DFT results

Q: What does r2SCAN give for tetragonal BeAg2GeO4 (I-4)?
A: The θ_D^el is 331.3 K.

Task: estimate the vdW-DF2 result for orthorhombic B4N3P (Amm2).
Answer: calculated smallest direct gap 1.356 eV

Q: What does r2SCAN give for orthorhombic BiTaO4 (Cmcm)?
A: The lowest photon energy hν with α ≥ 10 μm⁻¹ is 4.363 eV, the 589 nm reflectivity is 13.45 %, the refractive index at a wavelength of 589 nm is 2.158, the optical constant k at λ = 589 nm is 0.000, the refractive index at a wavelength of 193 nm is 2.418 and the optical constant k at λ = 193 nm is 1.063.

Q: What does r2SCAN give for trigonal KMnBiCl6 (P312) (collinear AFM, moments changing sign from one (0001) plane to the next)?
A: The max. atomic spin moment m_s is 4.532 Bohr magnetons and the ΔE vs. FM start is -0.47 meV per Mn atom.